According to r²SCAN, a substrate-free layer, 0.68 nm thick, parallel to the (11-20) plane of Ru [P6₃/mmc, hexagonal] (5 atomic planes, ordered array of 5 F adatoms per nm² on the upper surface) (remark: magnetic here, unlike the bulk, perhaps spuriously; functionals differ widely on its moments) has a density of states at the Fermi level (per atom of the conductor) of 1.14 states/(eV atom). According to a collision-limit estimate on CCSD(T)//PBE0-D3(BJ), the gas-phase reaction Mo(CO)5(PF3) → Mo(CO)4(PF3) + CO (remark: not checked against measurements) has a log10 of an upper bound on the high-pressure rate constant in s⁻¹ (200 °C) of 0.4, a log10 of an upper bound on the high-pressure rate constant in s⁻¹ (300 °C) of 3.5 and a log10 of an upper bound on the high-pressure rate constant in s⁻¹ (400 °C) of 5.7. According to r²SCAN, a free-standing 0.44 nm diameter [111] nanowire of RuAl [Pm-3m] (6 atoms per repeat, as Al3Ru3) (remark: magnetic here, unlike the bulk, perhaps spuriously; another spin state competes; another spin state is nearly tied, and may conduct very differently) has a density of states at the Fermi level of 0.446 states/(eV atom). At the r2SCAN+rVV10 level, the band of the O-H stretch of OH bonded to Si (one mode per cell) at the reacting site after the step O-H* + SiMe3(NMe2) → O-SiMe3* + HNMe2 on α-cristobalite SiO₂(101) surface with 4.9 single silanol groups per nm² (1.6 nm² per periodic cell) (remark: the product may have lower forms) shows a mean length of the stretching bonds of 0.962 Å and a Cartesian force constant between the bond's two atoms (along the bond) of 49.7 eV/Å². According to ωB97M-V/C-PCM//B3LYP-D4, the HF₂⁻-mediated cleavage of the Si(CH₃)₂-O Si-O bond in ring Si(CH₃)₂O(SiH₂O)₂ (low-k organosilicate cluster model), in water (3 extra explicit H2O, [etchant] = 1 M, associative pathway) (remark: this method missed its lab check) has a Gibbs energy of the reactant complex relative to the separated reactants (25 °C) of 36.4 kJ/mol, a Gibbs energy of the first transition state relative to the separated reactants (Si-F forms, 25 °C) of 94.0 kJ/mol, a Gibbs energy of the intermediate relative to the separated reactants (adduct, 25 °C) of 71.1 kJ/mol, a Gibbs energy of the second transition state relative to the separated reactants (Si-O breaks and H transfer, 25 °C) of 69.0 kJ/mol and a Gibbs energy of the product complex relative to the separated reactants (25 °C) of 21.2 kJ/mol. At the PBEsol ΔSCF on HSE06 geometries level, a Si atom (bonded to 4 O at 1.59 to 1.83 Å; 2.3 Å from the defect's centre; 2.2 Å into the amorphous SiO2 from the interface) at an O vacancy (charge +2; 3.1 Å into the amorphous SiO2 from the interface) in a stack of amorphous Al2O3 on amorphous SiO2 (remark: atoms' shifts narrowly missed their lab check; one small model of the interface; atoms move off their sites; the frozen core made Si's shifts 12% too large in test molecules) shows a final-state (screening) part of the Si 2p shift (relative to the same atom without the defect) of -0.04 eV. At the PBEsol ΔSCF on r2SCAN+rVV10 geometries level, a Hf atom (in C12H33HfN4; bonded to 4 N, and to 2 O of the surface) of reacted Hf(NEtMe)4 (turned into C12H33HfN4 (with H from the slab, on O)) on a-HfO₂ (6.7 OH/nm²) (coverage = 0.42/nm2) (remark: not checked against measurements; one small patch, and a learned potential made the glass; other products may be lower; less sure for a transition metal in a compound) shows a core-level Hf 4f7/2 binding-energy shift (relative to Hf bonded to 4 N in gaseous Hf(NEtMe)4) of -0.49 eV. At the DD-RSH-CAM level, the Pᵢ defect in orthorhombic PbZrO₃ (remark: this charge state isn't settled) shows a distance from the P atom to its nearest neighbour, O (charge +5) of 1.51 Å, a distance from the P atom to its nearest neighbour, O (charge +3) of 1.56 Å, a distance from the P atom to its nearest neighbour, O (charge +2) of 1.58 Å, a distance from the P atom to its nearest neighbour, O (charge +1) of 1.61 Å and a distance from the P atom to its nearest neighbour, Pb (charge -3) of 2.55 Å. At the r2SCAN molecular dynamics level, the recoil ejection of AlF(OH) from the surface of reconstructed OH-terminated amorphous Al₂O₃ surface with 0.9 HF/nm² added (T = 0 K, supercell area 1.11 nm², outward normal recoil of the whole AlF(OH) species, with its Al atom 2.05 Å deeper than the topmost atom and 2 Al–O bonds to the surface) (remark: not checked against measurements; a learned potential made the glass; the threshold for a recoil of one of its atoms alone could be quite different) shows a threshold recoil energy of 15.8 eV and a ratio of the threshold recoil energy to the frozen-atom removal energy of 1.85. According to RPBE + transition-state theory with r2SCAN vibrations, the W adatom on Si-terminated C11b WSi2(101) (ideal cut, lowest-energy termination) (remark: the same calculation in r2SCAN missed its lab check on pure metals' adatoms; a lower path may exist; uses lower magnetic states in which it wasn't relaxed; this ideal face wouldn't be stable in equilibrium) has a log10 of the defect's own diffusion coefficient in cm²/s at 300 °C (across [010]) of -17.6. At the r2SCAN with a full core hole level, an O atom (neighbours Ga at 1.81 Å (which has 4 O), Zn at 1.98 Å (5 O), In at 2.09 Å (5 O); 2.96 Å from the defect) at an O vacancy (charge +2; the missing O was bonded to 3 In and 1 Ga; nearest metals Ga at 2.1 Å, In at 2.3 Å, In at 2.4 Å, In at 2.8 Å and Zn at 2.9 Å) in amorphous phase of In-Ga-Zn-O with 3:2:1 cation stoichiometry (broadened by 1 eV, energy scale aligned to the experimental peak of ZnO) (remark: not checked against measurements; a learned potential made the glass; includes a lasting rearrangement of the glass) shows a peak cross-section of the O K-edge absorption (1st of 3 peaks) of 1.00 Mb, a peak cross-section of the O K-edge absorption (2nd of 3 peaks) of 0.78 Mb and a peak cross-section of the O K-edge absorption (3rd of 3 peaks) of 0.36 Mb. At the optB88-vdW on rev-vdW-DF2 geometries level, an ordered monolayer of the phosphonic acid C4H11O3P (R-PO(OH)2 → RPO3H* + H*, R = butyl, H* on a surface anion) on bare tetragonal SrTiO3(001), TiO2-ended (remark: not checked against measurements; a small difference, which magnifies errors) shows a reaction energy per added molecule (on going from 2.20 to 3.30 per nm², negative if favourable) of -3.8 eV.